Simulation summary

B3LYP-D4/C-PCM with no outer waters run on aqueous [TiO(C2H5NO2)2(H2O)3]²⁺, distorted octahedral, singlet, ligand bound by 2 carboxyl O, protonated at amine N ×2; ligand, in any protonation state: glycinate finished: highest normal-mode frequency (harmonic) = 3819 1/cm